Q: What does DFT (PBEsol) give for a neutral vacancy on the germanium sublattice (VGe) in a sheet of SrGe2As2 (35-atom host supercell) (remark: doubtful)?
A: The work function is 4.89 eV.

Task: estimate the DFT (PBEsol) result for a (010) slab of Hf6VZn5 (Cmmm) (20.8 Å thick layer).
Answer: work function 4.19 eV